{"formula": "Cl/RuAl(110) with 4.0 Cl atoms nm⁻² adsorbed on the originally clean surface", "case": "in-plane supercell area: 1.00 nm2", "xc": "r²SCAN+rVV10", "remark": "from a provisional projection; r2SCAN+rVV10's magnetism here may be an artefact", "mean Cl-Ru ICOHP (added Cl bonded to 1 Al and 2 Ru) [eV]": -1.58, "mean Cl-Ru bond order ICOBI (added Cl bonded to 1 Al and 2 Ru)": 0.25, "mean Cl-Al ICOHP (added Cl bonded to 1 Al and 2 Ru) [eV]": -4.16, "mean Cl-Al bond order ICOBI (added Cl bonded to 1 Al and 2 Ru)": 0.49}
{"formula": "Ru(0001)-(2×2)-O (0.25 ML, hcp sites) after adsorption of 4.0 Cl/nm²", "case": "in-plane supercell area: 1.01 nm2", "xc": "r²SCAN+rVV10", "remark": "a rebuilt layer, which a real surface needn't reach; from a provisional projection", "⟨ICOHP⟩ of Cl–Ru bonds, added Cl bound to 3 Ru [eV]": -1.77, "mean Cl-Ru bond order (ICOBI) for added Cl bonded to 3 Ru": 0.26}